First-principles data

r²SCAN gives PdFe6LiN2 [Cmme] a site magnetic moment (max.) of 3.05 μ_B, a magnetic polarization J of 1.76 T, an abs((N_↑ − N_↓)/(N_↑ + N_↓)) at EF of 62 % and an energetic preference for ferromagnetism over the lowest-lying alternative ordering of 21 meV per magnetic atom.
r²SCAN+rVV10 predicts that Cs2HgCl4 [I4/mmm] has a theoretical min. direct gap of 3.07 eV.
r²SCAN gives AcKF4 [Pmn21] an atomic volume of 18 Å³ per atom.
r²SCAN gives FeTi3B5 [P-3m1] (remark: the magnetic order is undecided) a magnetic moment per atom of 0.0 μB/atom.
PBE0 predicts that Sr2BaF6 [I4/mmm] has a theoretical electronic band gap of 9.4 eV.
r²SCAN predicts that Ti2ZnIn [Fm-3m] has an atomic volume of 17 Å³ per atom.
r²SCAN predicts that MnWP [Pnma] has an atomic volume of 14 Å³ per atom.
r²SCAN predicts that RuNiSr2O6 [Fm-3m] has a site magnetic moment (max.) of 1.50 μ_B, a magnetic polarization J of 0.39 T, an abs((N_↑ − N_↓)/(N_↑ + N_↓)) at EF of 100 % and an energetic preference for ferromagnetism over the lowest-lying alternative ordering of 23 meV per magnetic atom.
r²SCAN+rVV10 gives Na2Se2 [P63/mmc] an atomic volume of 25 Å³ per atom.
HSE06 predicts that Bi2LaO4Br [P4/mmm] has a theoretical electronic band gap of 2.0 eV.
r²SCAN+rVV10 gives PtRb2Se2 [Immm] a density of 6.06 g/cc, an energy above the convex hull of competing phases of -93 meV per atom and a cohesive energy Ec of 3.69 eV atom⁻¹.
a fit to the RPA's screening (on r²SCAN's bands) predicts that Rb2SeCl6 [Fm-3m] has a range-separation parameter μ of 1.25 Å⁻¹.